Simulation summary

Formula; Symmetry; System; Method; Remark; Result; experiment
CuTaSn; P63/mmc; -; HISS; -; electronic density of states near the Fermi level (within about 0.2 eV) 0.587 states/eV per atom; -
MnNi3S4; No. 215; -; v2-sregTM; -; electronic density of states near the Fermi level (within about 0.2 eV) 0.534 states/eV per atom; -
Ca3GaO; Pm-3m; -; HSEsol; -; electronic density of states near the Fermi level (within about 0.2 eV) 0.535 states/eV per atom; -
Ni2CuIn; No. 123; -; PBEsol; -; "electronic density of states near the Fermi level (within about 0.2 eV) 0.346 states/eV per atom; arithmetic mean of the Voigt and Reuss shear moduli 71.58 GPa; modulus of elasticity (Hill average) 187.8 GPa; C11 232.1 GPa; C12 122.4 GPa; C13 141.9 GPa"; -
TaIr2Cu; No. 139; (001) in-plane biaxial strain of +1.6%; BLYP; -; "electronic density of states near the Fermi level (within about 0.2 eV) 0.464 states/eV per atom; average vF 5.626 10⁵ m/s; strain energy 4.159 meV atom⁻¹; average in-plane stress (σxx + σyy)/2 (tensile > 0) 2.731 GPa"; -
Pd3Cu2Ge; No. 65; -; PBEsol; -; "electronic density of states near the Fermi level (within about 0.2 eV) 0.280 states/eV per atom; arithmetic mean of the Voigt and Reuss shear moduli 59.28 GPa; modulus of elasticity (Hill average) 160.4 GPa; Poisson's ratio from the Hill-averaged bulk and shear moduli 0.353; speed of sound (longitudinal, polycrystalline) 4.942 km/s; vt (polycrystal) 2.355 km/s"; -
Sc2Si3; No. 44; -; HSE06; -; electronic density of states near the Fermi level (within about 0.2 eV) 0.285 states/eV per atom; -
D03 Fe3Al; -; (001) in-plane biaxial strain of +2%; HSE12s; doubtful: the cells may be in different spin or electronic states, so their differences needn't come from the stated change; "electronic density of states near the Fermi level (within about 0.2 eV) 0.435 states/eV per atom; spin polarisation in the vicinity of the Fermi level -50.01 %; largest single-site spin moment (m_max) 3.304 Bohr magnetons; strain energy -43.88 meV atom⁻¹; average in-plane stress (σxx + σyy)/2 (tensile > 0) -8.558 GPa"; unstrained Fe3Al (Fm-3m): ordered moment 2.14 μB (for Fe, Fe I site)
Pd4ZnGaP; No. 123; -; HSE06; doubtful; electronic density of states near the Fermi level (within about 0.2 eV) 0.467 states/eV per atom; -
Ti3WCN3; No. 123; -; r2SCAN+SOC; -; electronic density of states near the Fermi level (within about 0.2 eV) 0.437 states/eV per atom; -
NiAu2In; No. 123; at the lattice parameters of PdAu2In; HSE06; -; "electronic density of states near the Fermi level (within about 0.2 eV) 0.303 states/eV per atom; spin polarisation in the vicinity of the Fermi level 9.51 %; largest single-site spin moment (m_max) 0.404 Bohr magnetons"; -
Ir2PtNi; No. 119; (001) in-plane biaxial strain of +1.5%; TPSS; -; "electronic density of states near the Fermi level (within about 0.2 eV) 1.220 states/eV per atom; average vF 3.270 10⁵ m/s"; -
OsCuAl; No. 129; -; LDA (VWN); -; electronic density of states near the Fermi level (within about 0.2 eV) 0.514 states/eV per atom; -
InTi2C; No. 160; -; HSE06; -; "electronic density of states near the Fermi level (within about 0.2 eV) 0.220 states/eV per atom; average vF 5.922 10⁵ m/s"; -
WIr2In; P4/mmm; -; HSE12s+SOC; -; "electronic density of states near the Fermi level (within about 0.2 eV) 0.402 states/eV per atom; average vF 7.302 10⁵ m/s"; -
ordered In0.5GaAl0.5NSb; No. 6; -; HSE06; -; electronic density of states near the Fermi level (within about 0.2 eV) 0.222 states/eV per atom; -